First-principles data

bare rutile-phase TiO2(110) slab, reaction Ti(OiPr)2* + iPrOH(g) → Ti(OiPr)3* + H* (on O) at a top Ti atom (originally bonded to 5 O), 1.15 nm^2 surface supercell / r²SCAN+rVV10 (remark: not checked against measurements; a state may be metastable; sensitive to the slab's thickness) / reaction energy for uptake of the ligand -1.37 eV
fluorine-terminated m-ZrO2(-111) with a F surface density of 18.0 nm⁻², reaction Zr(PEt3)* + PEt3(g) → Zr(PEt3)2* at a top Zr atom (originally bonded to 6 F; already out on the surface, 6.4 Å from its lattice site), rebuilt surface, 1.33 nm² simulation cell / RPBE//r²SCAN+rVV10 (remark: not checked against measurements; a state may be metastable; crowded by its periodic images; the surface has many rebuilt forms, and lower ones may exist; the surface is metastable, as it has a lower form) / reaction energy for uptake of the ligand -0.15 eV
(110) surface of MgF2, reaction Mg* + F* + Hacnac(g) → Mg(acnac)* + HF(g) (acnac = 4-iminopent-2-en-2-olate) at a top Mg atom (originally bonded to 5 F), 1.58 nm^2 surface supercell / RPBE//r²SCAN+rVV10 (remark: not checked against measurements) / reaction energy for uptake of the ligand 0.65 eV
6-coordinate surface site on α-AlF3(01-12), reaction Al(OH)2* + F* + H2O(g) → Al(OH)3* + HF(g) at a top Al atom (originally bonded to 6 F), 1.92 nm^2 surface supercell / RPBE//r²SCAN+rVV10 (remark: not checked against measurements; a state may be metastable) / reaction energy for uptake of the ligand 0.37 eV
ZnF2(110) with one added ZnF2 unit, reaction Zn(Me2amd)* + F* + H(Me2amd)(g) → Zn(Me2amd)2* + HF(g) (Me2amd = N,N'-dimethylacetamidinate) at the added Zn atom (originally bonded to 5 F), 1.65 nm^2 surface supercell / r²SCAN+rVV10 (remark: not checked against measurements) / reaction energy for uptake of the ligand -0.33 eV
fluorinated bixbyite Y2O3(111) with 3.1 F/nm², reaction Y(HCOO)2* + F* + HCOOH(g) → Y(HCOO)3* + HF(g) at a top Y atom (originally bonded to 3 O and 3 F), 1.94 nm^2 surface supercell / HSE06-D3(BJ)//r²SCAN+rVV10 (remark: not checked against measurements; a state may be metastable) / reaction energy for uptake of the ligand 0.08 eV
sixfold-coordinated site on GaF3(01-12), reaction Ga(OCH3)* + F* + CH3OH(g) → Ga(OCH3)2* + HF(g) at a top Ga atom (originally bonded to 6 F), 2.01 nm^2 surface supercell / ωB97M-V//r²SCAN+rVV10 (remark: not checked against measurements; a state may be metastable) / reaction energy for uptake of the ligand -0.09 eV
fluorinated rutile SnO2(110), with 9.3 F per nm², reaction Sn(OiPr)* + F* + iPrOH(g) → Sn(OiPr)2* + HF(g) at a top Sn atom (originally bonded to 5 O and 1 F), 1.29 nm² cell / RPBE//r²SCAN+rVV10 (remark: not checked against measurements; a state may be metastable; sensitive to the slab's thickness) / reaction energy for uptake of the ligand 2.08 eV
amorphous HfOF2, reaction Hf* + F* + H2(g) → HfH* + HF(g) at a top Hf atom (originally bonded to 6 F), 1.39 nm² cell / r²SCAN+rVV10 (remark: not checked against measurements; one site of one small amorphous model) / reaction energy for uptake of the ligand 2.27 eV
β-ZrF4(100) with one additional formula unit of ZrF4, reaction ZrI3* + F* + HI(g) → ZrI4* + HF(g) at the added Zr atom (originally bonded to 6 F), 1.54 nm^2 surface supercell / RPBE//r²SCAN+rVV10 (remark: not checked against measurements) / reaction energy for uptake of the ligand 0.67 eV
(111) crystal plane of beta-phase PbF2, as a surface, reaction Pb(NH3)* + NH3(g) → Pb(NH3)2* at a top Pb atom (originally bonded to 7 F), 1.35 nm^2 surface supercell / rev-vdW-DF2//r²SCAN+rVV10 (remark: not checked against measurements; a state may be metastable) / reaction energy for uptake of the ligand -0.26 eV
sixfold-coordinated site on ScF3(100), reaction Sc* + TMEDA(g) → Sc(TMEDA)* (TMEDA = tetramethylethylenediamine) at a top Sc atom (originally bonded to 6 F), 1.62 nm^2 surface supercell / HSE06-D3(BJ)//r²SCAN+rVV10 (remark: not checked against measurements) / reaction energy for uptake of the ligand -2.49 eV